Calculated properties

Formula; Symmetry; Method; Result
C₁₂H₂₂ClNO₄; P2₁, monoclinic; r2SCAN + SOC; "SOC-induced valence-band spin splitting 0.00 meV; spin-splitting energy ΔE (CB) 0.00 meV"
Sb2TeS2; C2/m; r2SCAN + SOC; "SOC-induced valence-band spin splitting 0.00 meV; valence-band spin-splitting coefficient α 0.00 eV Å; spin-splitting energy ΔE (CB) 0.00 meV; conduction band spin splitting parameter αc 0.00 eV Å"
C₈H₄O₄Zn; P2₁/c, monoclinic; r2SCAN + SOC; "SOC-induced valence-band spin splitting 0.00 meV; valence-band spin-splitting coefficient α 0.00 eV Å; spin-splitting energy ΔE (CB) 0.00 meV; conduction band spin splitting parameter αc 0.00 eV Å"
RbLa₂CuSe₄; Cmcm, orthorhombic; r2SCAN + SOC; "SOC-induced valence-band spin splitting 0.00 meV; valence-band spin-splitting coefficient α 0.00 eV Å; spin-splitting energy ΔE (CB) 0.00 meV; conduction band spin splitting parameter αc 0.00 eV Å"
CsRb3K2As2; P3m1; r2SCAN + SOC; "SOC-induced valence-band spin splitting 0.00 meV; valence-band spin-splitting coefficient α 0.06 eV Å; spin-splitting energy ΔE (CB) 0.00 meV"
LiAgMgCl₄; Imma, orthorhombic; r2SCAN + SOC; "SOC-induced valence-band spin splitting 0.00 meV; valence-band spin-splitting coefficient α 0.00 eV Å; spin-splitting energy ΔE (CB) 0.00 meV; conduction band spin splitting parameter αc 0.00 eV Å"
SnSbSe; R-3m, rhombohedral; r2SCAN + SOC; "SOC-induced valence-band spin splitting 0.00 meV; valence-band spin-splitting coefficient α 0.00 eV Å; spin-splitting energy ΔE (CB) 0.00 meV; conduction band spin splitting parameter αc 0.00 eV Å"
C10H17Br2N3; P21; r2SCAN + SOC; "SOC-induced valence-band spin splitting 19 meV; valence-band spin-splitting coefficient α 0.13 eV Å; spin-splitting energy ΔE (CB) 0.00 meV"
BaLa2(Te3O8)(TeO3)2; C2/c; r2SCAN + SOC; "SOC-induced valence-band spin splitting 0.00 meV; valence-band spin-splitting coefficient α 0.00 eV Å; spin-splitting energy ΔE (CB) 0.00 meV; conduction band spin splitting parameter αc 0.00 eV Å"
Cs2RbAsO4; Imm2; r2SCAN + SOC; "SOC-induced valence-band spin splitting 10 meV; valence-band spin-splitting coefficient α 0.07 eV Å; spin-splitting energy ΔE (CB) 0.00 meV"
SbNH3F6; C2/c; r2SCAN + SOC; "SOC-induced valence-band spin splitting 0.00 meV; valence-band spin-splitting coefficient α 0.00 eV Å; spin-splitting energy ΔE (CB) 0.00 meV; conduction band spin splitting parameter αc 0.00 eV Å"
Na₃Li₃HgCl₈; R-3m, rhombohedral; r2SCAN + SOC; "SOC-induced valence-band spin splitting 0.00 meV; valence-band spin-splitting coefficient α 0.00 eV Å; spin-splitting energy ΔE (CB) 0.00 meV; conduction band spin splitting parameter αc 0.00 eV Å"
BaAg2Nb2O7; Imm2; r2SCAN + SOC; "SOC-induced valence-band spin splitting 0.00 meV; spin-splitting energy ΔE (CB) 0.00 meV"
BaIn₂Te₄; I422, tetragonal; r2SCAN + SOC; "SOC-induced valence-band spin splitting 0.00 meV; valence-band spin-splitting coefficient α 0.08 eV Å; spin-splitting energy ΔE (CB) 0.00 meV"
Rb₂Ag₂ThSe₄; C2/m, monoclinic; r2SCAN + SOC; "SOC-induced valence-band spin splitting 0.00 meV; valence-band spin-splitting coefficient α 0.00 eV Å; spin-splitting energy ΔE (CB) 0.00 meV; conduction band spin splitting parameter αc 0.00 eV Å"
C₃₀H₂₄O₄P₂; P-1, triclinic; r2SCAN + SOC; "SOC-induced valence-band spin splitting 0.00 meV; valence-band spin-splitting coefficient α 0.00 eV Å; spin-splitting energy ΔE (CB) 0.00 meV; conduction band spin splitting parameter αc 0.00 eV Å"